DFT results

At the PBEsol level, monoclinic PbSnSSe(010) surface (space group No. 8) (thickness t = 18.8 Å) shows an ionisation energy of 4.33 eV.
According to SCAN+rVV10, δ-lithium metaaluminate(110) surface (thickness t = 5.5 Å) has an ionisation energy of 6.27 eV.
At the HISS level, monoclinic Rb2MgZn2Se4(010) surface (space group No. 12) (thickness t = 4.0 Å) shows an ionisation energy of 5.60 eV.
At the r2SCAN level, rhombohedral MgCdSeTe(11-20) surface (space group No. 160) (thickness t = 11.0 Å) shows an ionisation energy of 5.74 eV.
At the r2SCAN level, trigonal YCu3P2(11-20) surface (space group No. 164) (thickness t = 3.9 Å) shows an ionisation energy of 4.41 eV.
According to PBEsol, orthorhombic Ca2CdAsBi(010) surface (space group No. 36) (thickness t = 8.1 Å) has an ionisation energy of 3.00 eV.
At the rVV10 level, an atomically thin sheet of monoclinic SnPtS2Se2 (space group No. 8) (1 monolayer) (remark: doubtful) shows an ionisation energy of 5.56 eV.
At the sX-LDA level, tetragonal RbNaS(100) surface (space group No. 129) (thickness t = 7.0 Å) shows an ionisation energy of 4.16 eV.
According to TASK, an atomically thin sheet of orange mercury(II) iodide (space group No. 141) (2 layers thick) has an ionisation energy of 6.68 eV.
At the r²SCAN+SOC level, the (010) surface of BaCuBiSe3 (space group P21/m) (6.2 Å film) shows an ionisation energy of 4.35 eV.
According to optB88-vdW, an atomically thin sheet of monoclinic InBiS (space group No. 12) (3 layers thick) has an ionisation energy of 4.97 eV.
According to HSE06, monoclinic MgCd2O3(010) surface (space group No. 9) (thickness t = 5.2 Å) has an ionisation energy of 6.38 eV.
At the r2SCAN level, the (100) surface of Cs2IrClBr5 (space group I4mm) (14.7 Å film) shows an ionisation energy of 6.15 eV.
According to HSE06, the (100) surface of Zn2SnGeAs4 (space group I-4) (8.6 Å film) has an ionisation energy of 5.26 eV.
According to rVV10, an atomically thin sheet of rhombohedral LuOBr (lutetium oxide bromide) (space group No. 166) (2 layers thick) has an ionisation energy of 7.15 eV.
At the HISS+SOC level, trigonal Pb2CdSTe2(10-10) surface (space group No. 164) (thickness t = 11.3 Å) shows an ionisation energy of 5.16 eV.
At the r²SCAN+rVV10 level, cubic KBaHgSb(110) surface (space group No. 216) (thickness t = 14.4 Å) shows an ionisation energy of 3.12 eV.
At the HISS level, an atomically thin sheet of HfTe5 (hafnium pentatelluride) (remark: doubtful) shows an ionisation energy of 5.30 eV.
At the r²SCAN+SOC level, orthorhombic Ge3C2(110) surface (space group No. 44) (thickness t = 8.1 Å) shows an ionisation energy of 4.79 eV.
At the PBEsol level, rhombohedral FrICl2(11-20) surface (space group No. 166) (thickness t = 9.5 Å) shows an ionisation energy of 5.75 eV.
At the LDA+SOC level, a sheet of TeAsCl (space group P3m1) (2 layers) (remark: doubtful) shows an ionisation energy of 4.15 eV.
At the PBEsol level, the (010) surface of CdZn3Te4 (space group Cm) (4.4 Å film) shows an ionisation energy of 5.37 eV.
According to rVV10, a sheet of In2Ga4Te3S3 (space group Cm) (1 layer) (remark: doubtful) has an ionisation energy of 5.74 eV.
According to LDA, the (11-20) surface of ScInSe2 (space group R-3m) (7.7 Å film) has an ionisation energy of 4.87 eV.
According to r²SCAN+D3(BJ)-ATM, the (11-20) surface of Al3BN2P2 (space group P3m1) (6.6 Å film) has an ionisation energy of 5.34 eV.
At the HISS+SOC level, the (10-10) surface of BaTlSb (space group P63mc) (12.6 Å film) shows an ionisation energy of 3.33 eV.
According to r2SCAN, an atomically thin sheet of ThNI (thorium nitride iodide) has an ionisation energy of 6.21 eV.
At the HSE06 level, tetragonal Cd2SnSiP4(100) surface (space group No. 82) (thickness t = 11.5 Å) shows an ionisation energy of 5.36 eV.
According to PBEsol, monoclinic CsHgBrI2(010) surface (space group No. 11) (thickness t = 16.8 Å) has an ionisation energy of 5.95 eV.
According to LDA, the (110) facet of tetragonal BeH2 (beryllium dihydride) (space group No. 122) (thickness t = 5.6 Å) has an ionisation energy of 7.31 eV.
At the LDA level, monoclinic Ca5ZnO6(010) surface (space group No. 12) (thickness t = 14.9 Å) shows an ionisation energy of 3.79 eV.
According to TPSS, an atomically thin sheet of monoclinic SnFBr (space group No. 11) (1 monolayer) (remark: doubtful: the cells may differ in a second way, such as a distortion that only some of them made, so their differences needn't come from the stated change) has an ionisation energy of 5.87 eV.